Simulation summary

## Si-I, F-Pt pair (F_i–Pt_Si), net spin 1 μB at charge 0 and 0 μB at charge -1, in a metastable form at charge -1
r2SCAN results
remark: one charge would lose its carrier to a band; such values missed their lab check
emission width at 0 K (hole capture at charge -1): 0.11 eV

## corundum (Al2O3), vacancy-La pair (VO–LaAl), net spin 0 μB at charge 0 and 1 μB at charge -1
HISS results
remark: such values missed their lab check
emission width at 0 K (hole capture at charge -1): 0.66 eV

## 3C-SiC [F-43m], Fe on Si's site, net spin 3 μB at charge +1 and 4 μB at charge 0
DD-r2SCAN results
remark: such values missed their lab check
emission width at 0 K (electron capture at charge +1): 0.36 eV
emission width at 0 K (hole capture at charge 0): 0.32 eV

## β-Ga2O3 [C2/m], Zr on Ga's site next to a vacancy of O, on the Ga site with 6 O neighbours at a mean 2.00 Å and the O site with 3 Ga neighbours at a mean 1.87 Å, net spin 0 μB at charge +1 and 1 μB at charge 0
HISS results
remark: the pair isn't bound at some charges; the host also self-traps holes; such values missed their lab check
emission width at 0 K (hole capture at charge 0): 0.50 eV

## monoclinic indium gallium zinc oxide InGaZnO4 [P2/m, #10], vacancy-Sn pair (VGa–SnGa), with its cations ordered, net spin 1 μB at charge -1 and 0 μB at charge -2
r2SCAN results
remark: one charge is never the lowest (negative U); such values missed their lab check
emission width at 0 K (electron capture at charge -1): 0.36 eV

## β-Si3N4, H-vacancy pair (H_i–Vac_N), on the N site with 3 Si neighbours at a mean 1.74 Å, net spin 1 μB at charge -1 and 0 μB at charge -2, in a metastable form at charge -2
HISS results
remark: one charge is never the lowest (negative U); such values missed their lab check
emission width at 0 K (hole capture at charge -2): 0.62 eV

## wurtzite AlN [P6_3mc, #186], As replacing Al (AsAl), net spin 1 μB at charge -3 and 0 μB at charge -4
HSE06 results
remark: one charge is never the lowest (negative U); an unsure charge correction; such values missed their lab check
emission width at 0 K (hole capture at charge -4): 0.50 eV

## quartz (SiO2) [P3_221, #154], F-C pair (FO–CO), net spin 1 μB at charge 0 and 0 μB at charge -1
HISS results
remark: such values missed their lab check
emission width at 0 K (electron capture at charge 0): 0.70 eV
emission width at 0 K (hole capture at charge -1): 0.71 eV

## baddeleyite-type HfO2, Si-C pair (SiHf–CO), on the O site with 4 Hf neighbours at a mean 2.20 Å, net spin 1 μB at charge +1 and 0 μB at charge 0
r2SCAN results
remark: it has rearranged away from the named sites; one charge is never the lowest (negative U); the host also self-traps holes; such values missed their lab check
emission width at 0 K (hole capture at charge 0): 0.53 eV

## A-La2O3, Cu replacing La (CuLa), net spin 1 μB at charge -1 and 0 μB at charge -2
DD-r2SCAN results
remark: it has rearranged away from the named sites; one vibration describes it poorly; the host also self-traps holes; such values missed their lab check
emission width at 0 K (hole capture at charge -2): 0.39 eV

## hexagonal GaN, vacancy-O pair (VN–ON), net spin 0 μB at charge +2 and 1 μB at charge +1, in a metastable form at charge +2
HISS results
remark: the pair isn't bound at some charges; such values missed their lab check
emission width at 0 K (hole capture at charge +1): 0.43 eV

## rutile SnO2 [P4_2/mnm, #136], Rh replacing Sn (RhSn), net spin 2 μB at charge +1 and 1 μB at charge 0
HSE06 results
remark: such values missed their lab check
emission width at 0 K (electron capture at charge +1): 0.46 eV

## cubic diamond (C), Cr at a substitutional site (CrC), net spin 2 μB at charge 0 and 1 μB at charge -1
HSE06 results
remark: such values missed their lab check
emission width at 0 K (electron capture at charge 0): 0.12 eV
emission width at 0 K (hole capture at charge -1): 0.12 eV

## hafnium zirconium oxide HfZrO4 [Pc, #7], N replacing O (NO), on the O site with 2 Hf + 2 Zr neighbours at a mean 2.19 Å, net spin 0 μB at charge +7 and 1 μB at charge +6, in a metastable form at charge +6
HISS results
remark: it has rearranged away from the named sites; one charge is never the lowest (negative U); an unsure charge correction; a lower structure may be missing; such values missed their lab check
emission width at 0 K (electron capture at charge +7): 0.48 eV

## zinc-blende GaAs [F-43m], Pd on Ga's site, net spin 2 μB at charge -1 and 1 μB at charge -2
HSE06 results
remark: the spin is unsure; such values missed their lab check
emission width at 0 K (hole capture at charge -2): 0.11 eV

## bixbyite In2O3 [Ia-3, #206], vacancy-Mg pair (VIn–MgIn), on the In site with 6 O neighbours at a mean 2.18 Å and the In site with 6 O neighbours at a mean 2.19 Å, net spin 3 μB at charge +1 and 2 μB at charge 0
HISS results
remark: the same atoms are lower as another defect; such values missed their lab check
emission width at 0 K (electron capture at charge +1): 0.50 eV

## monoclinic ZrO2 [P2_1/c, #14], C interstitial (C_i), net spin 0 μB at charge +4 and 1 μB at charge +3, in a metastable form at charge +3
HISS results
remark: one charge is never the lowest (negative U); the host also self-traps holes; such values missed their lab check
emission width at 0 K (hole capture at charge +3): 0.83 eV